Computed values

r2SCAN+rVV10 (on a learned potential's structures, which DFT didn't relax again where its forces were small, with any size correction from that potential's own relaxations) run on BiICl2 (C2/m) finished: Cl vacancy migration barrier along the lowest-energy path = 0.24 eV